Computed values

1. bare Ge(100) p(2×2) surface with tilted dimers, N atom (bonded to H and 2 C) of intact adsorbed pyrrole, coverage 0.78 per nm²: PBEsol ΔSCF on r²SCAN+rVV10 geometries (remark: not checked against measurements; less sure, as electrons probably drifted into a level that the hole pulls down) core-level N 1s binding-energy shift (relative to N bonded to H and 2 C in gaseous pyrrole) -0.86 eV